First-principles data

Crystal & Space group & Case & Method & Remark & Result \\
\hline
silicon & - & Nb in an interstitial position, total magnetic moment 2 μB for q = +1 and 1 μB for q = 0 & HISS & such barriers missed their lab check, and real ones can be far lower & Marcus capture barrier (electron capture at charge +1) 0.64 eV; Marcus capture barrier (hole capture at charge 0) 1.59 eV \\
isolated He⁰–Ti⁰ atom pair & - & lowest potential curve found, separated-atom asymptote set to zero & scalar-relativistic ωB97M-V & not checked against measurements & interaction energy (1.2 Å apart) 5.873 eV; interaction energy (1.3 Å apart) 3.852 eV; interaction energy (1.4 Å apart) 2.586 eV; interaction energy (1.5 Å apart) 1.809 eV; interaction energy (1.6 Å apart) 1.339 eV; interaction energy (1.8 Å apart) 0.882 eV \\
reaction CH3C(CH2)CHC(CH3)CH2O* → dmpd* + O* on Ru(0001) & - & dmpd: 2,4-dimethylpentadienyl & RPBE//rev-vdW-DF2 & not checked against measurements & reaction energy (each species adsorbed separately) -1.07 eV \\
dissociation of adsorbed CH3NHCH2CH2N(CH3)CH3 into adsorbed CH3N(CH3)CH2CH2NCH3 and H on the Ni/Si-terminated NiSi(111) surface & - & - & RPBE//rev-vdW-DF2 & not checked against measurements & reaction energy (each species adsorbed separately) -0.74 eV \\
monoclinic (P21/c) ZrO2 with Y on 6.25% of the cation sites and compensating vacancies on 1.56% of the O sites & - & clamped to the polar phase's (111) plane at +3% biaxial strain, in its own lowest orientation, one quasi-random Zr30Y2O63 cell & LDA & not checked against measurements & shortest edge of the pseudocubic cell 4.975 Å; middle edge of the pseudocubic cell 5.121 Å; longest edge of the pseudocubic cell 5.325 Å \\
NH2/NH-terminated β-Si3N4(0001) (6.0/6.0 per nm²) after swapping 0.7 NH2 per nm² for Br & - & cell area 1.50 nm² & rev-vdW-DF2//r²SCAN+rVV10 & - & shift of the vacuum level from the unmodified surface (against the potential deep in the slab) 0.32 eV \\
amorphous InGaZnO4 (a-InGaZnO4) & - & O atom (neighbours Zn at 2.03 Å (which has 5 O), In at 2.16 Å (5 O), Zn at 2.17 Å (5 O), In at 2.27 Å (5 O); 2.69 Å from the defect) at interstitial H (charge -1; as H on metal; nearest metals In at 1.9 Å, In at 2.0 Å, Zn at 3.3 Å, Zn at 3.3 Å and Ga at 3.3 Å) & r2SCAN & not checked against measurements; a learned potential made the glass; usually not the lowest form at this charge; without the cell's charged background, about 0.2 eV higher per unit of positive charge; with the core hole its sign may differ & initial-state O 1s binding-energy shift (relative to its element's mean in the defect-free film) -0.52 eV; initial-state O 1s binding-energy shift (relative to the same atom without the defect) -0.81 eV \\
N DB (backed by 2 Si) near the Si(110)/nitrided SiO2 interface & - & at a depth of 0.2 Å in the Si from interface 2 & HSE06 & one site in one model; shallow levels aren't counted; the defect moves or rebonds away from this site & stable charge with the Fermi level at the VBM of Si 1 e; stable charge with the Fermi level at the CBM of Si 0.00 e \\
amorphous 1:3:2 indium-gallium-zinc oxide & - & Ga atom (bonded to 4 O; 2.37 Å from the defect) at interstitial H (charge -1; as a hydroxyl; nearest metals Ga at 2.4 Å, Ga at 2.4 Å, In at 2.6 Å, In at 2.6 Å and Ga at 3.0 Å) & HSE06 on r²SCAN geometries & such values missed their lab check; a learned potential made the glass; it may ionize in a larger cell; metals trap two of the electrons, and in HSE06 such forms are almost never as stable as charge +1 & quadrupole coupling C_Q of ⁷¹Ga 18.4 MHz \\
orthorhombic Hf0.5Zr0.5O2 between W(001) electrodes with 6.0 more O per nm² & - & W atom (bonded to 2 O at 2.00 to 2.29 Å and 7 W at 2.65 to 3.10 Å; in the electrode's outer plane that the polarization points towards) in a stack & LAK ΔSCF on r²SCAN geometries & atoms' shifts narrowly missed their lab check; one small model of the interface; the stack has a lower, rebuilt form & core-level W 4f7/2 binding energy (from the Fermi level, calibrated to one measured line) 31.15 eV; core-level W 4f binding-energy shift (relative to the mean line inside the electrode) 0.11 eV \\
gaseous AlCl2(hfac) & - & name: dichloro(hexafluoroacetylacetonato)aluminium & r²SCAN-D4//ωB97X-D3(BJ) & not checked against measurements & vertical ionization energy 10.30 eV; adiabatic ionization energy 10.25 eV; vertical electron affinity 2.33 eV; adiabatic electron affinity 2.97 eV; anion vertical detachment energy 3.36 eV \\
P21/c monoclinic ZrO2 with 6.25% La and 3.12% Ge cation-site substitution and 1.56% compensating O-site vacancies & - & zero external stress, random alloy modelled by one Zr29La2GeO63 SQS & HSE06 on r²SCAN+rVV10 geometries & not checked against measurements & theoretical band gap (counting any defect levels) 5.23 eV \\
gas-phase reaction RuCp(allyl)(CO) + NH3 → Ru(allyl)(NH2)(CO) + CpH & - & - & PBE0-D3(BJ) & not checked against measurements; the saddle lies below the separated products; the barrier from the reactants' complex may be much higher & activation enthalpy at 298 K (one step, from separated reactants) 167.0 kJ/mol; activation entropy at 298 K and 1 bar (one step, from separated reactants) -152 J/(mol K) \\
the gas-phase dissociative electron attachment e⁻ + Fe(CO)4(PH3) → Fe(CO)3(PH3)⁻ + CO & - & - & r²SCAN-D4//ωB97X-D3(BJ) & not checked against measurements & thermochemical threshold energy at 0 K -0.07 eV \\
the reaction Ni(CH3C(O)CHC(CH2)O)(acac)* → Ni(acac)* + CH3C(O)CHC(CH2)O* on Si-terminated NiSi2(111) & - & acac: acetylacetonate & harmonic transition-state theory on RPBE//rev-vdW-DF2 & the barrier may be too low, as DFT didn't follow the whole path; the barrier may be far too high, as the path may not begin at the reactant's lowest pose & log10 of the forward rate constant in s⁻¹ (200 °C) 9.9; log10 of the forward rate constant in s⁻¹ (300 °C) 10.6; log10 of the forward rate constant in s⁻¹ (400 °C) 11.1; log10 of the backward rate constant in s⁻¹ (300 °C, per site at unit coverages) 2.8 \\
CCCCC adsorbed on Co/Si-terminated CoSi(100) & - & - & rev-vdW-DF2 & - & net Bader charge on the adsorbate -2.78 e; work function change on adsorption (one adsorbate per 1.17 nm²) 0.28 eV; highest harmonic wavenumber of the adsorbate 1726 cm-1 \\
gaseous [ZnH(NEt2)]2 & - & - & PBE0-D3(BJ) & - & Zn-H distance (centre to ligand) 1.541 Å; shortest Zn-N distance (centre to ligand) 2.034 Å; longest Zn-N distance (centre to ligand) 2.038 Å; intrinsic atomic orbital charge on the central Zn 1.20 e; Bader charge on the central Zn 0.92 e; distance between the two central atoms 2.839 Å \\
zinc-blende aluminum phosphide & F-43m & Cr in an interstitial position & DD-RSH-CAM & a lower state may be missing; less sure for a partly filled d or f shell; this method missed its lab check & transition level above valence band (+2/+1) 0.38 eV; transition level below conduction band (+2/+1) 2.11 eV \\
bare TiN(100) & - & tricarbonyl(trimethylenemethane)ruthenium adsorbed on a full inhibitor layer of butylphosphonic acid (bound by BuPO3H2 → PC4H10O3* + ½ H2; 5.6 per nm²), less one molecule per cell,, 1.78 nm² cell, gas at 10 Pa & transition-state theory on optB88-vdW//r²SCAN+rVV10 & not checked against measurements; with estimated vibrations & log10 of the equilibrium fractional coverage by the intact molecule, ignoring reactions (250 °C) -7.8 \\
gaseous SeO2Cl & - & name: chlorodioxoselenium & ωB97M-V//ωB97X-D3(BJ) & not checked against measurements; spin-contaminated & vertical ionization energy 11.28 eV \\
Si–N bond cleavage by HF together with H3O⁺ in the silicon nitride cluster model Si(NHSiH3)2(NH2)-NH2 in aqueous solution & - & extra explicit H2O: 3, etchant: 1 mol/L, preassociated, mechanism: associative & r²SCAN-D4/SMD//B3LYP-D4 & this method missed its lab check; no saddle was found, so a constrained structure stands in for it & Gibbs energy of the third transition state relative to the separated reactants (Si-N breaks, 25 °C) -56.8 kJ/mol \\
aqueous B(OH)2-NHSiH3 + OH⁻ reaction (B–N cleavage, SiBN cluster model) & - & 3 additional explicit H₂O, etchant at 1 mol L⁻¹, associative reaction path & B3LYP-D4/C-PCM & this method missed its lab check & Gibbs energy rise at 25 °C (between the two points that set ωB97M-V's barrier) 62.2 kJ/mol \\
gas-phase reaction InCl2(OEt) → InCl2 + OEt & - & - & PBE0-D3(BJ) & not checked against measurements & bond dissociation enthalpy at 298 K 262.3 kJ/mol; reaction entropy at 298 K and 1 bar 180 J/(mol K) \\
gallium arsenide & - & Bi-for-As substitution, neutral charge state, defect density 1×10²⁰ cm⁻³ & r²SCAN + T-matrix and Boltzmann transport & this method missed its lab check & mean phonon-defect scattering rate from the mass change alone (0.5 THz) 0.044 ns⁻¹; mean phonon-defect scattering rate from the mass change alone (1 THz) 1.1 ns⁻¹; mean phonon-defect scattering rate from the mass change alone (1.5 THz) 17 ns⁻¹; mean phonon-defect scattering rate from the mass change alone (2 THz) 58 ns⁻¹; mean phonon-defect scattering rate from the mass change alone (3 THz) 18 ns⁻¹; mean phonon-defect scattering rate from the mass change alone (4 THz) 18 ns⁻¹ \\
isolated Ar⁰–Ta⁰ atom pair & - & lowest potential curve found, separated-atom asymptote set to zero & scalar-relativistic MP2 & not checked against measurements & interaction energy (0.4 Å apart) 3518.3 eV; interaction energy (0.45 Å apart) 2468.9 eV; interaction energy (0.5 Å apart) 1765.4 eV; interaction energy (0.6 Å apart) 968.3 eV; interaction energy (0.7 Å apart) 572.9 eV; interaction energy (0.8 Å apart) 350.4 eV \\
non-crystalline Al3O3N & - & reaction Al-O + H2O → Al-OH + H-O of one molecule with one Al-O bond, one typical 1.79 Å Al–O bond, bonded neighbours: 2 O and 2 N for the target Al, 3 Al for the outgoing O, whose back-bonds lie at 89° and 131° to the bond & transition-state theory on r²SCAN+rVV10 & not checked against measurements; a learned potential made the glass; other bonds change too; includes the molecule's move from another atom, where it may react more easily; rough, as the saddle's unstable mode wasn't resolved; the attacked bond doesn't fully break; no tunnelling or back reaction & log10 of the prefactor in s⁻¹ (including the zero-point term, 25 °C) 13.3; log10 of the prefactor in s⁻¹ (including the zero-point term, 400 °C) 13.1; log10 of the prefactor in s⁻¹ (including the zero-point term, 900 °C) 13.0 \\
Σ7 (321)[-111] symmetric tilt grain boundary in fcc Rh & - & - & RPBE & the same calculation in r2SCAN missed its lab check & grain boundary energy 1.233 J/m² \\
Lu-doped layered hexagonal Al0.67Sc0.33N (2.08% of cation sites, layers held flat) & - & zero external stress, random alloy modelled by one Al31Sc16LuN48 SQS & r²SCAN+rVV10 & - & effective coordination number of Al 4.6; mean bond length of Al 1.980 Å; effective coordination number of Sc 4.8; mean bond length of Sc 2.111 Å; effective coordination number of Lu 4.8; mean bond length of Lu 2.174 Å \\
α-cristobalite SiO2(101) with 4.9 single silanols per nm² & - & etch step (*CH2)2(*O)SiF + HF(g) → (*CH2)(*O)SiF2 + *CH3 (HF breaking the Si-C back bond; CH2 in place of two of the site's O neighbours), 1.63 nm² cell & transition-state theory on r²SCAN+rVV10 & this method missed its lab check on barriers & log10 of the rate of crossing the barrier in s⁻¹ (from the gas at 1 Torr, per free site, 250 °C) -11.4; log10 of the rate of crossing the barrier in s⁻¹ (from the gas at 1 Torr, per free site, 600 °C) -5.8; log10 of the rate constant of crossing the barrier in s⁻¹ (from the adsorbed state, 25 °C) -22.8; log10 of the rate constant of crossing the barrier in s⁻¹ (from the adsorbed state, 250 °C) -7.8; log10 of the rate constant of crossing the barrier in s⁻¹ (from the adsorbed state, 600 °C) 0.2 \\
otherwise clean Si0.75Ge0.25(001)-2×1, strained to the lattice of Si (−1.0%) & - & reaction H* + H* → H2(g) (recombinative desorption) at neighbouring atoms of two dimers in one row (Si-H and Ge-H), 2.36 nm² cell & HSE06-D3(BJ)//r²SCAN+rVV10 & not checked against measurements; one random arrangement of the alloy & reaction energy (to the separated products) 1.24 eV; reaction energy (to the adsorbed products, before desorption) 1.14 eV; desorption energy of the gaseous product 0.10 eV \\
amorphous Ga2O3 (a-Ga2O3) & - & O atom (neighbours Ga at 1.88 Å (which has 4 O), Ga at 1.89 Å (3 O), Ga at 1.92 Å (4 O); 2.89 Å from the defect) at an O vacancy (charge +1; the missing O was bonded to 3 Ga; nearest metals Ga at 1.8 Å, Ga at 1.8 Å, Ga at 1.9 Å, Ga at 3.4 Å and Ga at 3.5 Å) & r2SCAN & not checked against measurements; a learned potential made the glass; this form is never the stable one in HSE06 & isotropic ¹⁷O hyperfine coupling -61.0 MHz; principal ¹⁷O hyperfine value (smallest in size) -48.2 MHz; principal ¹⁷O hyperfine value (middle in size) -48.4 MHz; principal ¹⁷O hyperfine value (largest in size) -86.4 MHz \\
gaseous ReBr2⁺ & - & cation of: rhenium dibromide & ωB97M-V//ωB97X-D3(BJ) & - & ground-state spin multiplicity 5 \\